1. ZnPdCl$_6$ (space group R3): r2SCAN+rVV10 calculated E$_g$ (direct) 1.70 eV
2. ThMnAsN (space group P4/nmm), transition: Néel: PBE linear response Curie-Weiss temperature from linear response -3181 K
3. NaY$_6$CoI$_{12}$ (space group R$\bar{3}$): r2SCAN+U+rVV10 calculated band gap 0.4 eV
4. NaLi$_2$Mg$_2$F$_7$ (space group I4/mmm): DFT (r2SCAN) volumetric mass density 2.87 g cm⁻³, cohesive energy 4.59 eV atom⁻¹
5. TiPt$_4$InSi (space group P4/mmm): DFT (r2SCAN) K$_0$ 201 GPa
6. VTcF6 (space group C2/m): r2SCAN+U maximum local moment m$_{max}$ 2.08 μ_B, magnetization 0.00 T, magnetic energy difference ΔE = E$_{other}$ − E$_{FM}$ (lowest-energy other order) -167 meV per magnetic atom
7. NaLaVO$_4$ (space group Cmcm): r2SCAN+U maximum local moment m$_{max}$ 0.71 μ_B, magnetization 0.00 T, magnetic energy difference ΔE = E$_{other}$ − E$_{FM}$ (lowest-energy other order) -78 meV per magnetic atom
8. Tl2Bi2MnSe5 (space group R-3m): r2SCAN+rVV10 (remark: the magnetic order is undecided) magnetic moment 0.0 μB/atom